Task: estimate the HSE06 result for triclinic LiSrLa3ZnSb2O12 in P1.
Answer: calculated smallest direct gap 5.19 eV and calculated fundamental gap including spin–orbit effects 5.14 eV

Q: What does HSE06 give for monoclinic SrAlTaO5 in C2/c?
A: The calculated smallest direct gap is 5.63 eV and the calculated fundamental gap including spin–orbit effects is 5.47 eV.

Task: estimate the HSE06 result for orthorhombic BaSrI4 in P2_12_12_1.
Answer: calculated smallest direct gap 4.84 eV and calculated fundamental gap including spin–orbit effects 4.48 eV

Task: estimate the HSE06 result for triclinic Cs2SnTe3 in P-1.
Answer: calculated smallest direct gap 1.89 eV and calculated fundamental gap including spin–orbit effects 1.68 eV

Task: estimate the HSE06 result for orthorhombic Cu2BeGeS4 in Pmn2_1.
Answer: calculated smallest direct gap 1.99 eV, calculated fundamental gap including spin–orbit effects 1.90 eV, crystallographic density Dx 4.03 g/cm^3 and decomposition energy (negative if stable) 7 meV/atom

Q: What does HSE06 give for tetragonal CaSiAs2 in I-42d?
A: The calculated smallest direct gap is 2.09 eV.

Q: What does HSE06 give for tetragonal Gd3Mg2Si3O11N in I-4?
A: The calculated smallest direct gap is 3.61 eV and the calculated fundamental gap including spin–orbit effects is 3.60 eV.

Q: What does HSE06 give for cubic GeSi8 in F-43m?
A: The calculated smallest direct gap is 1.22 eV, the calculated fundamental gap including spin–orbit effects is 1.08 eV, the crystallographic density Dx is 2.69 g/cm^3 and the decomposition energy (negative if stable) is 5 meV/atom.

Q: What does HSE06 give for tetragonal MgCd2ZnS4 in I-42m?
A: The calculated smallest direct gap is 2.88 eV and the calculated fundamental gap including spin–orbit effects is 2.85 eV.

Task: estimate the HSE06+D3 result for Cs5AsS4 in Cmc21.
Answer: calculated smallest direct gap 2.79 eV, calculated fundamental gap including spin–orbit effects 2.70 eV, crystallographic density Dx 3.96 g/cm^3 and decomposition energy (negative if stable) 75 meV/atom

Task: estimate the HSE06 result for trigonal CaMgSnTe3 in P3m1.
Answer: calculated smallest direct gap 1.54 eV and calculated fundamental gap including spin–orbit effects 1.07 eV

Q: What does HSE06 give for orthorhombic Mg3SeS2 in Immm?
A: The calculated smallest direct gap is 3.24 eV.

Q: What does HSE06 give for monoclinic HfRe2N6 in C2/m?
A: The calculated smallest direct gap is 1.80 eV and the calculated fundamental gap including spin–orbit effects is 1.27 eV.

Task: estimate the HSE06 result for triclinic Al2Si2O7 in P-1.
Answer: calculated smallest direct gap 7.28 eV

Q: What does HSE06 give for RaBaWO5 in Pnma?
A: The calculated smallest direct gap is 4.29 eV.

Task: estimate the HSE06 result for MnTiO3 in R3c.
Answer: calculated smallest direct gap 3.47 eV, crystallographic density Dx 4.70 g/cm^3 and decomposition energy (negative if stable) 39 meV/atom
Experiment gives it a density of 4.68 g/cm³ (LiNbO3 structure (MnTiO3-II)).